With r2SCAN+rVV10, we obtain for (001)-oriented polar orthorhombic Hf₀.₅Zr₀.₅O₂ (space group Pca2_1) between short-circuited (110)-oriented molybdenum electrodes (8 cation planes thick, ordered alloy, bcc Mo strained to fit the film, abrupt single-domain model, polarization counted from cubic fluorite, with V in place of all the outermost cations and 1/2 O added for each outermost cation at its top interface, polarized toward the top interface) (remark: not checked against measurements) a Pz(film center)/Pz(bulk) of 109 %.

With r2SCAN+rVV10, we obtain for a shorted capacitor of wurtzite Al0.67Sc0.33N (0001) between Pt(111) electrodes (8 cation planes thick, ordered alloy with zigzag chains of the rarer cation, fcc Pt strained to fit the film, abrupt single-domain model, with Mo in place of the metal of the electrode's first plane at its top interface, polarized away from the top interface) (remark: not checked against measurements; an electrode reconstructed) a Pz(film center)/Pz(bulk) of 107 %.